Simulation summary

| compound | symmetry | case | method | remark | result |
|---|---|---|---|---|---|
| hydroxylated α-Al2O3(0001), with 15.3 bridging OH per nm² | - | band of the rock of CH3 bonded to Si (mixed with the antisymmetric Si-C stretch of CH3 bonded to Si; Al-O stretch of OH bonded to two Al; the 3rd highest in wavenumber of 3 such; 2 modes per cell) at the reacting site after the step O-H* + SiMe3(NMe2) → O-SiMe3* + HNMe2, 1.4 nm² cell | DFT-PBEsol | not checked against measurements; the product may have lower forms; rough, from few k-points | per-cell infrared absorption intensity summed over x and y in the surface plane 49 km/mol |
| α-tellurium dioxide | - | interstitial Pd atom (Pd_i) | DD-RSH-CAM | a lower state may be missing; less sure for a partly filled d or f shell; the host's gap may be too wide; this method missed its lab check | (2+/4+) defect level above the top of the valence band 0.35 eV; (2+/4+) defect level below the bottom of the conduction band 4.62 eV; (1+/2+) defect level above the top of the valence band 2.06 eV; (1+/2+) defect level below the bottom of the conduction band 2.91 eV; (0/1+) defect level above the top of the valence band 2.86 eV; (0/1+) defect level below the bottom of the conduction band 2.11 eV |
| gaseous CuCp(CO) | - | name: carbonyl(cyclopentadienyl)copper | binary-encounter-Bethe (BEB) theory on G0W0 levels//ωB97X-D3(BJ) | not checked against measurements | electron-impact total ionization cross section (TICS) at 70 eV 18.0 Å²; electron-impact total ionization cross section (TICS) at 100 eV 18.1 Å²; electron-impact total ionization cross section (TICS) at 200 eV 15.4 Å²; electron-impact total ionization cross section (TICS) at 500 eV 9.74 Å²; electron-impact total ionization cross section (TICS) at 1000 eV 6.14 Å² |
| bixbyite-phase In2O3(111) after hydroxylation, with 3.4 OH/nm² in bridging positions | - | O atom (in C2H3O2; bonded to C, and to In of the surface) of reacted acetic acid (split into C2H3O2 (on In) and H (on O)), coverage 0.56 per nm² | HSE06 ΔSCF on r²SCAN+rVV10 geometries | other products may be lower | O 1s binding energy (referenced to the vacuum level of the adsorbate-free surface, calibrated to one measured line) 536.11 eV; O 1s CLS relative to the substrate component 2.29 eV |
| germanium | - | pair made of substitutional C and substitutional S (CGe–SGe), at the measured lattice, charge +1, spin 1/2, about C3v symmetry, nucleus: Ge with 4 Ge at 2.44 to 2.46 Å, 3.52 Å from the atom with the most spin, mean of 3 alike | DFT-HSE06 | the isotropic part lacks core polarization | ⁷³Ge hyperfine principal value A1 (ordered by increasing magnitude) -11.1 MHz; principal HFCC A(⁷³Ge), intermediate in magnitude -11.4 MHz; largest-magnitude principal value of the ⁷³Ge hyperfine tensor -18.4 MHz |
| polar orthorhombic (Pca21) Hf0.5Zr0.5O2 | - | (011) film at -3% biaxial strain, one quasi-random Hf16Zr16O64 cell, lowest unconstrained path found for polarization reversal in 32 formula units | DFT-PBEsol | not checked against measurements; the path passes a structure below both polar states | switching barrier Eb 12.2 meV per formula unit |
| Pb atom occupying the N lattice site of a freestanding h-BN single layer | - | - | r²SCAN+rVV10 | - | ground-state charge for electron chemical potential at midgap 0.00 e |
| monoclinic arsenic selenide | P21/c | interstitial Ag atom (Ag_i) | r²SCAN+rVV10 with HSE06 band edges | a lower state may be missing; less sure for a partly filled d or f shell | (1−/1+) defect level above the top of the valence band 1.65 eV; (1−/1+) defect level below the bottom of the conduction band 0.35 eV |
| second intermediate of the SiF3–OSiH3 cluster (modelling SiO2) during hydrolytic cleavage of its Si–O bond in water | - | 6 further explicit waters, in pure water, associative path; at this point: adduct | ωB97M-V/SMD//B3LYP-D4 | - | bond order (Wiberg) of the Si–O linkage to the departing fragment 0.66; IAO partial charge of the central Si 2.00 e; IAO charge on the leaving O -1.01 e |
| β-silicon nitride | - | pair made of a P substitutional on Si and a Ti substitutional on Si (PSi–TiSi), charge -2, spin 1/2, about C1 symmetry, nucleus: Si with 4 N at 1.67 to 1.75 Å, 3.1 Å from the atom with the most spin | DFT-HSE06 | - | ∫(ρ↑ − ρ↓) dV over the atom's Voronoi cell 0.004 electrons; local s-channel spin population (PAW-sphere projection) 0.002 electrons; atomic p spin population ρp (PAW sphere) 0.002 electrons |
| Ni3Sn4 | C2/m | Ni3Sn4-type structure, axes b < c < a, β = 105°, in shear on (010) along [001], other stresses relaxed | DFT-r2SCAN | this method missed its lab check | ideal shear strength (ISS) taken as the first peak in true stress 8.28 GPa; normalized ideal shear strength τ_max/G 0.138 |
| H2O2 adsorption complex on clean Ta(110) | - | coverage 0.81 per nm², reacted: split into 2 × OH (on Ta), 1 O-O bond opened | rev-vdW-DF2 | - | shortest bond length between an O atom of the adsorbate and an Ta atom of the surface 2.20 Å |
| SiH3SiH2/iPr-amd-covered CoSi2(111) (Si-terminated, 1.3 iPr-amd/nm²) | - | 1.49 nm² cell, iPr-amd: N,N'-diisopropylacetamidinate | r²SCAN+rVV10//rev-vdW-DF2 | the same calculation in rev-vdW-DF2 missed its lab check on clean surfaces | formation energy referenced to gas-phase SiH4 and H2 -1.03 eV |
| HfSiO4 | I41/amd | Ni on Hf's site, in its lowest form at each charge | DFT-r2SCAN | the supercell may bias an open shell's anisotropy; not checked against measurements | min eig(Pij), elastic dipole tensor, q = -2, EF − E_VBM = 0 (positive for expansion) 1.3 eV; intermediate principal component of the defect elastic dipole in charge state -2, Fermi energy at the valence-band maximum, positive for a defect that expands the host 1.4 eV; largest principal elastic dipole component, q = -2, Fermi level referenced to and set at the VBM (positive sign for lattice dilation) 10.3 eV |
| Rh(OH)2F4 + H2O → Rh(OH)3F3 + HF TS (protolysis, gas phase) | - | quartet path | ωB97X-D3(BJ) | - | breaking rhodium–fluorine bond distance 2.53 Å; Mayer bond order (MBO) of the Rh–F bond being broken 0.20; breaking hydrogen–oxygen bond distance 1.84 Å; Mayer bond order (MBO) of the H–O bond being broken 0.04; interatomic distance R(Rh-O) of the incipient bond 2.40 Å; Mayer bond order (MBO) of the Rh–O bond being formed 0.37 |
| an O vacancy with added 2 F near the interface of Al-doped HfO2/SiO2 on Si(001) | - | 0.5 Å into the amorphous SiO2 from interface 2, the first interface of SiO2 with HfO2 | DFT-HSE06 | one site in one model; not checked against measurements | binding energy (positive if bound) relative to 2 separate atoms of interstitial F 1.5 Å into the amorphous SiO2 (Fermi level at the VBM of Si) 2.96 eV; binding energy (positive if bound) relative to 2 separate atoms of interstitial F 1.5 Å into the amorphous SiO2 (Fermi level at mid-gap of Si) 1.83 eV; binding energy (positive if bound) relative to 2 separate atoms of interstitial F 1.5 Å into the amorphous SiO2 (Fermi level at the CBM of Si) 0.71 eV |
| PtSSe/PtS2 van der Waals bilayer in AbC BcA stacking, upper PtSSe layer with Se facing PtS2, S facing vacuum and Pt in between | - | sites lettered from the bottom, anions in capitals, strained to a common lattice | optB86b-vdW | not checked against measurements | dipole potential step (upper vacuum relative to lower vacuum) -540.5 mV; interlayer C-mode frequency (rigid-layer approximation) 13.6 1/cm; wavenumber of the rigid-layer breathing mode 28.8 1/cm |
| H/Si0.5Ge0.5(100)-p(2×2) (buckled dimers) at 13.1 H nm⁻², from the clean surface | - | removal of one surface atom as SiH3(g), 1.23 nm² cell | rev-vdW-DF2//r²SCAN+rVV10 | not checked against measurements; a rebuilt layer, which a real surface needn't reach; an upper bound; one random arrangement of the alloy | E_removal (easiest site found, any ligands from the surface) 2.80 eV |
| GaF3 (amorphous) | - | reaction Ga* + F* + HCOOH(g) → Ga(HCOO)* + HF(g) at a top Ga atom (originally bonded to 5 F), 1.39 nm² cell | ωB97M-V//r²SCAN+rVV10 | not checked against measurements; one site of one small amorphous model | ΔE_rxn for the ligand-uptake step -0.44 eV |
| shorted parallel-plate capacitor made of (0001)-oriented WZ Al0.67Sc0.33N and (111)-oriented, titanium-terminated TiN electrodes | - | 8 cation planes thick, ordered alloy with zigzag chains of the rarer cation, rock-salt TiN strained to fit the film, abrupt single-domain model, with 1/3 N removed and 1/3 O added for each outermost cation at its top interface | r²SCAN+rVV10 | not checked against measurements; the electrode is strained by up to 5.6% | ferroelectric modulation of the two-interface mean electron barrier (P↑ minus P↓) -0.40 eV; energy of the up-polarized state relative to the down-polarized state -0.62 J/m^2; first-order offset voltage applied to the top electrode to make Pup and P_down equally stable 0.28 V |
| amorphous HfO2 with 6.7 F per nm² | - | F atom (bonded to Hf of the surface) of reacted F2 (split into 2 × F (on Hf)), coverage 0.84 per nm² | r²SCAN+rVV10 | one small patch, and a learned potential made the glass; the surface is metastable, as it has a lower form; other products may be lower | distance from adsorbate F to the bonded surface Hf atom 1.92 Å; perpendicular height above the outermost heavy atom of the adsorbate-free substrate -1.5 Å |
| Ge dangling bond back-bonded to three Ge atoms near the SiO2/Ge(001) interface | - | 1.1 Å into the Ge from interface 2, total charge 0, reaction: Ge• + HF → Ge-F + H | DFT-HSE06 | one path at one site in one model; not checked against measurements | reaction energy 1.87 eV |
| V2AlC | P63/mmc | N migration by the interstitial mechanism, in the fastest direction, within the (001) plane, under 1 bar each of NH3 and H2, as if the solution stayed dilute and no compound formed | RPBE + harmonic transition-state theory on rescaled r²SCAN geometries and vibrations | not checked against measurements; one saddle of the network is mostly a move of host atoms, with an assumed prefactor | log10 P (permeability in atoms/m/s, T = 100 °C) -5.3 |
| gaseous SnOCl2 | - | name: dichlorooxotin | binary-encounter-Bethe (BEB) theory on G0W0 levels//ωB97X-D3(BJ) | this method missed its lab check | peak electron-impact total ionization cross section (TICS) 11.8 Å² |